{"compound": "cubic ordered ZnTe₀.₁₂₅S₀.₈₇₅", "space_group": "No. 216", "system": "temperature: 300", "method": "Boltzmann equation in PET-MAD, on a structure that the potential relaxed and DFT didn't", "four-phonon scattering rate normalized to the total rate for heat-carrying phonons at 300 K (BTE with MLP force constants) [%]": 11.4, "MFP below which phonons contribute 50% of κ_lat at 300 K (ML potential, BTE) [nm]": 218.4, "300 K lattice thermal conductivity (LTC) along a from the Peierls–Boltzmann equation using a machine-learned potential [W/m-K]": 15.53, "κ_ph,b (300 K, MLIP + BTE) [W/m-K]": 15.53, "lattice thermal conductivity along [001] at 300 K obtained by solving the BTE with MLIP force constants [W/m-K]": 15.53}